DFT results

Tetrakis(ethylmethylamido)hafnium adsorbed on a full inhibitor layer of acetic acid (bound by AcOH + OH* → C2H3O2* + H2O; 3.4 per nm²) on amorphous SiO2 with 4.1 OH/nm² (lateral cell area: 1.45 nm²) was studied in rev-vdW-DF2//r²SCAN+rVV10 (remark: not checked against measurements; one patch of a glass that a learned potential made; the slab has a lower form), where its non-dissociative adsorption energy (negative if bound) equals -0.86 eV.
Within optB88-vdW//r²SCAN+rVV10, tetrakis(ethylmethylamido)hafnium adsorbed on clean W(110) (lateral cell area: 1.13 nm²) (remark: not checked against measurements; crowded by its periodic images) is found to have a non-dissociative adsorption energy (negative if bound) of -3.20 eV.
Bis(cyclopentadienyl)cobalt adsorbed on a full inhibitor layer of aniline (bound by aniline → C6H6N* + ½ H2; 5.4 per nm²), less one molecule per cell, on clean Cu(111) (lateral cell area: 1.48 nm²) was studied in optB88-vdW//r²SCAN+rVV10 (remark: not checked against measurements), where its non-dissociative adsorption energy (negative if bound) equals -0.96 eV.
Bis(2,4-dimethylpentadienyl)ruthenium adsorbed on a full inhibitor layer of aniline (bound by aniline → C6H6N* + ½ H2; 1.9 per nm²), less one molecule per cell, on clean Ru(0001) (lateral cell area: 1.57 nm²) was studied in r²SCAN+rVV10 (remark: not checked against measurements), where its non-dissociative adsorption energy (negative if bound) equals -2.68 eV.
MoOCl4 adsorbed on OH-functionalized 4H-SiC(0001) with one group on each top-layer Si atom (lateral cell area: 0.98 nm²) was studied in r²SCAN+rVV10 (remark: not checked against measurements; an electron probably moves on adsorption; on the hexagonally stacked one of this polytype's two terraces), where its non-dissociative adsorption energy (negative if bound) equals -0.58 eV.
Tricarbonyl(trimethylenemethane)ruthenium adsorbed on a full inhibitor layer of aniline (bound by aniline + OH* → C6H6N* + H2O; 4.2 per nm²), less one molecule per cell, on amorphous HfO2 with 6.7 OH/nm² (lateral cell area: 1.19 nm²) was studied in r²SCAN+rVV10 (remark: not checked against measurements; one patch of a glass that a learned potential made), where its non-dissociative adsorption energy (negative if bound) equals -0.57 eV.
Within RPBE//r²SCAN+rVV10, aniline adsorbed on bare TiN(100) (1.16 nm² cell) (remark: not checked against measurements) is found to have a non-dissociative adsorption energy (negative if bound) of 0.18 eV.
(2,4-dimethylpentadienyl)(ethylcyclopentadienyl)ruthenium adsorbed on a full inhibitor layer of acetic acid (bound by AcOH + NH2* → C2H3O2* + NH3; 4.3 per nm²) on non-crystalline Si3N4 with 4.3 surface NH2 and 4.3 surface NH per square nanometer (lateral cell area: 1.16 nm²) was studied in r²SCAN+rVV10 (remark: not checked against measurements; one patch of a glass that a learned potential made; the slab has a lower form), where its non-dissociative adsorption energy (negative if bound) equals -0.96 eV.
MoO2Cl2 adsorbed on a full inhibitor layer of (dimethylamino)trimethylsilane (bound by SiMe3(NMe2) + H* → SiC3H9* + C2H7N; 2.7 per nm²) on amorphous Al2O3 with 7.2 OH/nm² (lateral cell area: 1.11 nm²) was studied in optB88-vdW//r²SCAN+rVV10 (remark: not checked against measurements; one patch of a glass that a learned potential made; the slab has a lower form), where its non-dissociative adsorption energy (negative if bound) equals -0.78 eV.
Within r²SCAN+rVV10, HfCl4 adsorbed on a full inhibitor layer of butanal (bound by butanal → C4H7O* + H*; 3.8 per nm²), less one molecule per cell, on pristine C54-TiSi2(001) (lateral cell area: 1.57 nm²) (remark: not checked against measurements; the inhibitors move aside, over an unknown barrier; the slab has a lower form) is found to have a non-dissociative adsorption energy (negative if bound) of -1.68 eV.
HfCl4 adsorbed on a full inhibitor layer of acetylacetone (enol) (bound by Hacac + OH* → C5H7O2* + H2O; 3.0 per nm²), less one molecule per cell, on hydroxylated monoclinic ZrO2(-111) facet bearing 4.5 bridging OH groups per square nanometer (lateral cell area: 1.33 nm²) was studied in HSE06-D3(BJ)//r²SCAN+rVV10 (remark: not checked against measurements; the reference layer relaxed to a lower form), where its non-dissociative adsorption energy (negative if bound) equals -2.32 eV.
H2 adsorbed on a full inhibitor layer of chlorotrimethylsilane (bound by SiMe3Cl → SiC3H9* + Cl*; 2.0 per nm²) on clean Mo(110) (lateral cell area: 1.54 nm²) was studied in rev-vdW-DF2//r²SCAN+rVV10 (remark: r2SCAN+rVV10 missed its lab check on layers' densities and losses), where its non-dissociative adsorption energy (negative if bound) equals -0.08 eV.
Within optB88-vdW//r²SCAN+rVV10, butanethiol adsorbed on amorphous TiO2 with 4.1 OH/nm² (lateral cell area: 1.46 nm²) (remark: not checked against measurements; one patch of a glass that a learned potential made) is found to have a non-dissociative adsorption energy (negative if bound) of -1.23 eV.
Tricarbonyl(trimethylenemethane)ruthenium adsorbed on a full inhibitor layer of acetic acid (bound by AcOH + OH* → C2H3O2* + H2O; 5.7 per nm²), less one molecule per cell, on OH-terminated wz-CoO(0001), 5.7 bridge-bonded OH per nm², a model for cobalt's native oxide (lateral cell area: 1.40 nm²) was studied in optB88-vdW//r²SCAN+rVV10 (remark: not checked against measurements; this method nearly closes the oxide's gap), where its non-dissociative adsorption energy (negative if bound) equals -0.87 eV.
Bis(ethylcyclopentadienyl)ruthenium adsorbed on a full inhibitor layer of aniline (bound by aniline → C6H6N* + ½ H2; 3.4 per nm²) on bare WC(0001), ending in W (lateral cell area: 0.88 nm²) was studied in optB88-vdW//r²SCAN+rVV10 (remark: not checked against measurements; crowded by its periodic images), where its non-dissociative adsorption energy (negative if bound) equals -1.29 eV.
Within rev-vdW-DF2//r²SCAN+rVV10, tricarbonyl(trimethylenemethane)ruthenium adsorbed on a full inhibitor layer of (dimethylamino)trimethylsilane (bound by SiMe3(NMe2) + H* → SiC3H9* + C2H7N; 2.5 per nm²), less one molecule per cell, on disordered RuO2 layer on Ru(0001), with 3.8 OH per nm² (a model of ruthenium's native oxide) (1.57 nm² cell) (remark: not checked against measurements; its electronic state is in doubt; one patch of a glass that a learned potential made) is found to have a non-dissociative adsorption energy (negative if bound) of -0.18 eV.
Within optB88-vdW//r²SCAN+rVV10, tetrakis(dimethylamido)hafnium adsorbed on a full inhibitor layer of trimethoxy(propyl)silane (bound by Si(nPr)(OMe)3 + H* → SiC5H13O2* + CH4O; 2.0 per nm²), less one molecule per cell, on model native oxide of W: a-WO3, 4.1 OH nm⁻² (lateral cell area: 1.46 nm²) (remark: not checked against measurements; one patch of a glass that a learned potential made) is found to have a non-dissociative adsorption energy (negative if bound) of -1.42 eV.